DFT results

When the Langmuir–Hinshelwood step IrF₆* + B* → IrF₅* + BF* on the (111) surface of Ir precovered with 21.3 B per nm² (surface cell area 1.03 nm²) is calculated with RPBE//rev-vdW-DF2 (remark: the surface itself rearranges; the search may have missed a lower arrangement of the layer; the clean surface's value is doubtful; the barrier may be too low, as DFT didn't follow the whole path; only an estimate, as no saddle converged; it binds differently on the clean surface), the transition-state energy relative to that on the clean surface, both referenced to the gas phase is -0.82 eV. We ran optB88-vdW//rev-vdW-DF2 on the reaction Ru(CH3)Cp(CO)2* → Ru(cyclo[CCHCHCHCH])(CH3)(CO)2* + H* on Ru(0001) precovered with 10.1 O per nm² (1.59 nm² cell) (remark: the same calculation in rev-vdW-DF2 missed its lab check on clean surfaces' barriers; it binds differently on the clean surface) and found that its transition-state energy relative to that on the clean surface, both referenced to the gas phase is 2.34 eV. When the surface reaction CH₃CH₂I* → C₂H₅* + I* over Rh(111) at a Me-amd coverage of 2.5 per nm² (1.57 nm² cell, Me-amd: N,N'-dimethylacetamidinate) is calculated with rev-vdW-DF2 (remark: this method missed its lab check on clean surfaces' barriers; the clean surface's cell may differ in width), the transition-state energy relative to that on the clean surface, both referenced to the gas phase is 0.29 eV. When the H abstraction step Mo((CH₃)₃CN)2Cl₂* → Mo(CH₃C(CH₂)(CH₃)N)((CH₃)₃CN)Cl₂* + H* on molybdenum(110) at an Si precoverage of 11.4 nm⁻² (surface cell area 1.75 nm²) is calculated with r²SCAN+rVV10//rev-vdW-DF2 (remark: the same calculation in rev-vdW-DF2 missed its lab check on clean surfaces' barriers; the surface itself rearranges; the clean surface was searched harder than the layer), the transition-state energy relative to that on the clean surface, both referenced to the gas phase is 4.11 eV.